According to RPBE//rev-vdW-DF2, the reaction W(CH3)Cl5* → WCl5* + CH3* on W(110) (remark: the path may rise further; the barrier may be far too high, as the path may not begin at the reactant's lowest pose; only an estimate, as no saddle converged; the top lies below the separated reactants or products) has an activation barrier from the adsorbed reactant of -0.09 eV.